First-principles data

We ran optB86b-vdW on r2SCAN geometries on vacancy-mediated Bi diffusion in zirconium carbide in Fm-3m, no. 225 (C-site substitutional–vacancy pair, vacancy also on the C site) (remark: not checked against measurements; activation energies built on it missed their lab check) and found that its migration energy for three-dimensional diffusion is 3.63 eV and its maximum saddle-point energy of the dopant-moving jumps, with the lowest dopant–vacancy pair as zero is 2.72 eV.

We ran RPBE on diffusion of the pair of substitutional Ag and a vacancy on Ni sites along the Σ5 (310)[001] symmetric tilt grain boundary in CsCl-type NiAl (remark: not checked against measurements; a lower path may exist) and found that its ΔEm ([001]) is 1.90 eV.

When Rh vacancy hopping in rhodium silicide in Pnma, no. 62 (diffusion of a constituent element, unit-cell axis lengths b < a < c) is calculated with RPBE on r2SCAN geometries (remark: not checked against measurements; activation energies built on it missed their lab check), the migration barrier within the (001) plane is 2.52 eV and the upper-bound activation energy for migration in three dimensions is 3.04 eV.

We ran DFT (PBEsol) on diffusion of the interstitial F along the Σ5 (310)[001] symmetric tilt grain boundary in fluorite CoSi2 (remark: not checked against measurements; some host atoms leave their sites in the lowest form) and found that its ΔEm ([001]) is 1.67 eV, its ΔEm ([1-30]) is 1.67 eV, its lowest activation energy for migration along the boundary minus that in the bulk is 0.20 eV and its migration barrier in the easiest direction minus the bulk's, plus the segregation energy is -1.09 eV.

When vacancy-mediated Zn diffusion in purple plague in Fm-3m, no. 225 (Al-site substitutional–vacancy pair, vacancy also on the Al site) is calculated with RPBE on r2SCAN geometries (remark: not checked against measurements; activation energies built on it missed their lab check), the migration energy for three-dimensional diffusion is 0.89 eV and the maximum saddle-point energy of the dopant-moving jumps, with the lowest dopant–vacancy pair as zero is 0.64 eV.

We ran RPBE on r2SCAN geometries on Ni migration by the vacancy mechanism in Pd2Si in P-62m (on Pd's site, paired with a vacancy of Pd) (remark: not checked against measurements; activation energies built on it missed their lab check) and found that its migration barrier Em (∥ [001]) is 1.02 eV, its upper-bound activation energy for migration in three dimensions is 1.25 eV and its maximum saddle-point energy of the dopant-moving jumps, with the lowest dopant–vacancy pair as zero is 1.01 eV.

We ran DFT (r2SCAN) on diffusion of the substitutional Mn–Rh-vacancy pair along the Σ3 (111)[1-10] STGB of CsCl-type RhAl (remark: not checked against measurements; a path might leave an antisite behind) and found that its ΔEm ([1-10]) is 2.44 eV, its ΔEm ([11-2]) is 2.44 eV, its lowest activation energy for migration along the boundary minus that in the bulk is -1.25 eV and its migration barrier in the easiest direction minus the bulk's, plus the segregation energy is -2.17 eV.

We ran RPBE on r2SCAN geometries on Alᵢ diffusion in ruthenium monosilicide in Pm-3m, no. 221 (remark: not checked against measurements) and found that its migration energy for three-dimensional diffusion is 1.86 eV, its formation energy of the highest transition state for Al migration, referenced to bulk Al is 7.12 eV, its energy cost of the true interstitial over the most stable form, where it replaces a host atom on its site is 1.85 eV and its migration barrier for purely interstitial diffusion, without occupying a host lattice site is 0.74 eV.

When vacancy-mediated La diffusion in niobium monocarbide in Fm-3m, no. 225 (Nb-site substitutional–vacancy pair, vacancy also on the Nb site) is calculated with DFT (r2SCAN) (remark: not checked against measurements; an upper bound; activation energies built on it missed their lab check), the migration energy for three-dimensional diffusion is 4.17 eV and the maximum saddle-point energy of the dopant-moving jumps, with the lowest dopant–vacancy pair as zero is 3.10 eV.

We ran RPBE on diffusion of the pair of substitutional Al and a vacancy on Ni sites along the (110) twin boundary in MnP-type NiSi (remark: not checked against measurements; a path might leave an antisite behind) and found that its ΔEm ([001]) is 1.88 eV, its ΔEm ([1-10]) is 1.88 eV, its lowest activation energy for migration along the boundary minus that in the bulk is -0.07 eV and its migration barrier in the easiest direction minus the bulk's, plus the segregation energy is -1.00 eV.

We ran RPBE on diffusion of the Ti self-interstitial along the Σ5 (310)[001] symmetric tilt grain boundary in rock-salt TiN (remark: not checked against measurements) and found that its ΔEm ([001]) is 2.47 eV, its ΔEm ([1-30]) is 2.14 eV, its lowest activation energy for migration along the boundary minus that in the bulk is 1.98 eV and its migration barrier in the easiest direction minus the bulk's, plus the segregation energy is -5.33 eV.

When Snᵢ diffusion in tungsten carbide in P-6m2, no. 187 is calculated with DFT (r2SCAN) (remark: not checked against measurements), the migration barrier within the (001) plane is 2.52 eV and the formation energy of the highest transition state for Sn migration, referenced to bulk Sn is 16.58 eV.

We ran DFT (r2SCAN) on diffusion of the pair of substitutional Mg and a vacancy on Si sites along the (112)[1-10] symmetric tilt grain boundary in C11b WSi2 (remark: not checked against measurements) and found that its ΔEm ([1-10]) is 2.42 eV, its ΔEm ([11-1]) is 3.39 eV, its lowest activation energy for migration along the boundary minus that in the bulk is 1.57 eV and its migration barrier in the easiest direction minus the bulk's, plus the segregation energy is -0.50 eV.

We ran RPBE on diffusion of the pair of substitutional W and a vacancy on Al sites in bulk Al3Sc (remark: the same calculation in r2SCAN missed its lab check) and found that its migration energy (Em) is 2.18 eV.

We ran PBEsol on r2SCAN geometries on vacancy-mediated Ag diffusion in molybdenum monocarbide in P-6m2, no. 187 (C-site substitutional–vacancy pair, vacancy also on the C site) (remark: not checked against measurements; an upper bound; activation energies built on it missed their lab check) and found that its migration barrier within the (001) plane is 2.77 eV, its upper-bound activation energy for migration in three dimensions is 4.54 eV and its maximum saddle-point energy of the dopant-moving jumps, with the lowest dopant–vacancy pair as zero is 1.57 eV.

We ran PBEsol on r2SCAN geometries on Mo migration by the vacancy mechanism in V2N in P-31m (on V's site, paired with a vacancy of V) (remark: not checked against measurements; a lower path may be missing; activation energies built on it missed their lab check) and found that its migration barrier within the (001) plane is 2.74 eV, its upper-bound activation energy for migration in three dimensions is 3.16 eV and its maximum saddle-point energy of the dopant-moving jumps, with the lowest dopant–vacancy pair as zero is 2.54 eV.